DFT results

half-Heusler TiPtGe (F-43m, No. 216), +1.5% biaxial strain in the (110) plane by WC => computed smallest direct gap 1.580 eV
PdAuIn2 (P-3m1), +1.5% biaxial strain in the (0001) plane by LDA+SOC => computed band gap 0.00 eV